Simulation summary

Crystal, Symmetry, System, Method, Remark, Result
baddeleyite-type HfO2, -, "Zr_Hf–Ti_Hf center, charge -1, spin 1/2, about C1 symmetry, nucleus: Hf with 7 O at 2.05 to 2.25 Å, 3.41 Å from the atom with the most spin", DD-PBE0 on HSE06 geometries, -, N↑ − N↓ in the atom's Voronoi cell 0.003 electrons
4H-SiC, -, "Si_C–Al_Si center, 4H polytype, charge 0, spin 1/2, on the quasi-cubic site of C and the quasi-cubic site of Si, about C3v symmetry, nucleus: Si with 4 C at 1.90 Å, 3.2 Å from the atom with the most spin", r2SCAN on HSE06 geometries, -, N↑ − N↓ in the atom's Voronoi cell 0.003 electrons
sinoite (Si2N2O), -, "Ni_Si, charge 0, spin 2, about C1 symmetry, nucleus: Si with 1 O at 1.61 Å and 3 N at 1.71 to 1.76 Å, 3.1 Å from the atom with the most spin", r2SCAN on HSE06 geometries, -, N↑ − N↓ in the atom's Voronoi cell 0.004 electrons
zinc-blende GaP, F-43m, "Pt on Ga's site, charge -2, spin 1/2, about Cs symmetry, nucleus: Ga with 4 P at 2.32 to 2.38 Å, 3.72 Å from the atom with the most spin, mean of 3 alike", DD-PBE0 on HSE06 geometries, -, N↑ − N↓ in the atom's Voronoi cell 0.025 electrons
tetragonal rutile SnO2, -, "Ru_Sn, charge 0, spin 1, about D2h symmetry, nucleus: Sn with 6 O at 2.06 to 2.07 Å, 3.19 Å from the atom with the most spin, mean of 2 alike", r2SCAN on HSE06 geometries, -, N↑ − N↓ in the atom's Voronoi cell -0.003 electrons
A-La2O3, -, "Co_La, charge -1, spin 3/2, about C3v symmetry, nucleus: La with 7 O at 2.33 to 2.81 Å, 3.3 Å from the atom with the most spin, mean of 3 alike", DFT-HSE06, -, N↑ − N↓ in the atom's Voronoi cell 0.000 electrons
C, Fd-3m, "V_C–Si_C center, charge -1, spin 1/2, about C2h symmetry, nucleus: Si with 6 C at 1.95 to 1.98 Å, part of the defect, 1.98 Å from the atom with the most spin", DFT-HSE06, -, N↑ − N↓ in the atom's Voronoi cell 0.016 electrons; spin-up minus spin-down s occupation in the atom's PAW sphere -0.009 electrons; net p-electron spin within the atom's projector augmented-wave sphere -0.024 electrons; Nd↑ − Nd↓ in the atom's PAW sphere 0.049 electrons
hafnon (HfSiO4), -, "Si_Hf–B_Si center, charge 0, spin 1/2, about C1 symmetry, nucleus: Hf with 8 O at 2.00 to 2.49 Å, 2.49 Å from the atom with the most spin", PBEsol on HSE06 geometries, "a lower, rearranged state exists", N↑ − N↓ in the atom's Voronoi cell -0.009 electrons